Computed values

compound & functional & remark & dissociation energy D_0 [eV] \\
\hline
gas-phase dissociation TiCp2Me2⁻ → TiCp2Me + CH3⁻ & ωB97M-V//ωB97X-D3(BJ) & not checked against measurements & 2.46 \\